Simulation summary

Formula; System; Functional; Remark; Log10 of the rate constant of the reaction from the adsorbed state in s⁻¹ (250 °C)
amorphous SiO2 with 4.1 OH per nm², carrying the product of O-H* + Mo(C6H6)2 → O-Mo(C6H6)(C6H6·H)*; reaction Mo(C6H6)(C6H6·H)* + H2 → MoH(C6H6)* + C6H6·H2, 1.45 nm² cell, gas at 10 Pa; transition-state theory on rev-vdW-DF2//r²SCAN+rVV10; "not checked against measurements; a lower path may exist; one patch of a glass that a learned potential made; the precursor's own reaction is doubtful; the saddle covers only part of the step; the slab has a lower form"; 1.9
a-Si3N4 with 4.3 NH2/nm² and 4.3 NH/nm²; "reaction BuSH → SBu* + H* (by S-H scission, opening one of the surface's Si-N bonds; BuSH = butanethiol), surface cell area 1.16 nm², p = 10 Pa"; transition-state theory on rev-vdW-DF2//r²SCAN+rVV10; "this method missed its lab check on sticking probabilities; its edge-sharing tetrahedra may be unusually reactive; one patch of a glass that a learned potential made; the slab has a lower form; with estimated vibrations"; 4.5